Computed values

reaction [Au(H2O)4]³⁺ + C2O4²⁻ ⇌ [Au(C2O4)(H2O)2]⁺ + 2 H2O in aqueous solution, ligand, in any protonation state: oxalate; ωB97M-V/SMD//B3LYP-D4 with 12 explicit outer waters (remark: this method missed its lab check; the method's mean absolute error on like measurements is 1.8 log units); lg K for complex formation at 25 °C 12.6; standard-state reaction Gibbs free energy (25 °C) -72.0 kJ/mol
LuCoC2 [Amm2], r2SCAN structure, axes a < b < c; LAK + Boltzmann transport with a constant relaxation time (remark: the same calculation in r2SCAN missed its lab check on Hall coefficients for a constant mean free path; a component's sign depends on the scattering that is assumed; so anisotropic that a polycrystal's value can lie far from the mean); ordinary Hall effect (OHE) coefficient in a weak a-axis magnetic field at 295 K (negative for electrons) 6.28 ×10⁻¹⁰ m³/C; ordinary R_H at 295 K (H ∥ b, low-field limit, negative if electron-like) -1.14 ×10⁻¹⁰ m³/C; low-field ordinary Hall coeff. (295 K, B ∥ c, n-type negative) -4.31 ×10⁻¹⁰ m³/C; direction-averaged ordinary low-field Hall coefficient R_H at 295 K (negative for electrons) 0.275 ×10⁻¹⁰ m³/C
bare NiSi(010), in the setting Pnma, whose b is the shortest axis, surface Si atom (bonded to 4 Ni and Si, and to F of the adsorbate; 0.1 Å above the adsorbate-free surface's top heavy atom) beside reacted hexafluorobutadiene (split into C4F5 (on Ni and Si) and F (on Si)), coverage 0.89 per nm²; r2SCAN on r2SCAN+rVV10 geometries (remark: the thin slab distorts; the surface is metastable, as it has a lower form; other products may be lower); Si Bader charge (ground state) 1.25 e; atoms-in-molecules (AIM) charge on Si with the core vacancy present and its charge counted 0.58 e
reaction of NH3 with Si(OH)2F–OSiH3 (model compound for SiO2) that cleaves the Si–O linkage in aqueous solution, 1 M etchant, 3 more waters treated explicitly, associative channel; ωB97M-V/SMD//B3LYP-D4 (remark: this method missed its lab check); electronic energy of the adduct (third intermediate) referenced to the infinitely separated reactants -8.5 kJ/mol; electronic energy of TS4 (Si–O bond cleavage) relative to the separated reactants -2.3 kJ/mol; E_elec(PC) rel. to isolated reactants -49.0 kJ/mol